First-principles data

crystal & symmetry & system & functional & remark & E$_{form}$ [eV] \\
\hline
MgPt12Ga3 & P4/mmm & neutral Pt-on-Ga antisite (site 2 of 2), 32-atom cell, from the pure elements & r²SCAN & - & 2.1 \\
VTa$_2$NbC$_4$ & I$\bar{4}$m2 & neutral Nb vacancy, 32-atom cell, μ$_i$ = μ$_i$(pure element) & HSE & doubtful: it includes the strain energy of another functional's geometry & 5.0 \\
BaMg2AgSi & I4mm & neutral Si-on-Mg antisite, 25-atom cell, from the pure elements & HSE & doubtful: it includes the strain energy of another functional's geometry & 0.4 \\
Cd2Zn2Se3Te & Pm & neutral Te-on-Cd antisite (site 3 of 4), 32-atom cell, from the pure elements & vdW-DF-C09 & doubtful: it includes the strain energy of another functional's geometry & 2.7 \\
VCoSi & R-3m & neutral Si-on-Co antisite (next to 2 Si and 6 V), 24-atom cell, from the pure elements & r2SCAN+rVV10 & - & 0.4 \\
Yb$_3$Pt$_4$ & R$\bar{3}$ & neutral Pt vacancy (site 2 of 3), 28-atom supercell, Yb-rich conditions & HSE & doubtful: it includes the strain energy of another functional's geometry & -0.4 \\
ZrCu4Zn & F-43m & neutral Cu vacancy, 24-atom cell, from the pure elements & GGA-PBEsol & - & 1.3 \\
Fe4CoGe2 & R-3m & neutral Ge-on-Fe antisite (next to 1 Co, 9 Fe and 4 Ge), 28-atom cell, from the pure elements & GGA-PBEsol & - & 0.8 \\
Co$_2$Mn$_3$O$_8$ & C2/m & neutral Mn vacancy (site 1 of 2), 26-atom cell, μ$_i$ = μ$_i$(pure element) & HSE & doubtful & 6.7 \\
Ca2Pt3AlGe4 & P-4m2 & neutral Ge interstitial, 30-atom cell, from the pure elements & MACE-MPA-0 (machine-learned potential) & - & 2.2 \\
ZrPtSe$_2$Te$_2$ & P$\bar{3}$m1 & neutral Te self-interstitial, 24-atom cell, μ$_i$ = μ$_i$(pure element) & PET-OMat-S (machine-learned potential) & doubtful: it includes the strain energy of another functional's geometry & 2.2 \\
RbSiH$_3$ (rubidium silanide) & P2$_1$/m & neutral Rb self-interstitial, 30-atom cell, μ$_i$ = μ$_i$(pure element) & PET-OMat-S (machine-learned potential) & - & 1.0 \\
TaWMo4P6 & P1 & neutral P-on-Mo antisite (site 3 of 4), 36-atom cell, from the pure elements & HSE & doubtful: it includes the strain energy of another functional's geometry & 3.9 \\
PtZn$_3$ & C2/m & neutral Zn vacancy (site 1 of 3), 32-atom supercell, Pt-rich conditions & GGA-PBEsol & - & 0.3 \\
Ru$_3$NiAl$_4$ & I4/mmm & neutral antisite Ru on the Ni sublattice, 32-atom cell, μ$_i$ = μ$_i$(pure element) & r²SCAN & - & 0.3 \\
NbW6Mo & P4/mmm & neutral W vacancy (site 2 of 3), 32-atom cell, from the pure elements & PET-OMAD-S (machine-learned potential) & - & 4.1 \\
Hg$_2$STe & I$\bar{4}$2d & neutral antisite Te on the Hg sublattice, 32-atom cell, μ$_i$ = μ$_i$(pure element) & SevenNet-l3i5 (machine-learned potential) & - & 0.7 \\
CaMg$_4$Au$_2$ & P4$_2$/mnm & neutral Mg vacancy, 28-atom cell, μ$_i$ = μ$_i$(pure element) & GGA-PBEsol & - & 1.3 \\
SrRh$_6$As$_4$ & P$\bar{6}$m2 & neutral antisite As on the Rh sublattice (12-fold site), 33-atom cell, μ$_i$ = μ$_i$(pure element) & GGA-PBEsol & - & 2.4 \\
BaCaGa & P4/nmm & neutral antisite Ca on the Ba sublattice, 24-atom cell, μ$_i$ = μ$_i$(pure element) & r²SCAN & - & 0.3 \\
Ga6AlP6As & R3m & neutral Ga vacancy (site 4 of 6), 42-atom cell, from the pure elements & vdW-DF2 & doubtful: it includes the strain energy of another functional's geometry & 1.7 \\
NbMoN$_2$ & Pmma & neutral Nb vacancy, 32-atom cell, μ$_i$ = μ$_i$(pure element) & PET-OMAD-S (machine-learned potential) & - & 2.7 \\
Mo3Si4 & I4/mmm & neutral Mo-on-Si antisite (10-fold site), 35-atom cell, Mo-rich & r²SCAN & - & 2.0 \\
CaTiIr$_2$Ge & I$\bar{4}$m2 & neutral Ti vacancy, 25-atom cell, μ$_i$ = μ$_i$(pure element) & LDA & doubtful: it includes the strain energy of another functional's geometry & 3.0 \\